r2SCAN predicts that Mn$_{2}$SbVO$_{6}$ [#2] has a total magnetic moment per atom of 0.00 Bohr magnetons per atom.
PBEsol gives Hf$_{2}$TiVN$_{4}$ [#65] (ε$_{biax}$ = -1% in the (001) plane) a total magnetic moment per atom of 0.11 Bohr magnetons per atom.
PBE predicts that CuNiMn$_{4}$O$_{8}$ [#216] has a total magnetic moment per atom of 0.78 Bohr magnetons per atom.
PBEsol predicts that CuCo$_{3}$ [#187] (under +3.38% shear between [1-100] and [0001]) has a total magnetic moment per atom of 1.21 Bohr magnetons per atom.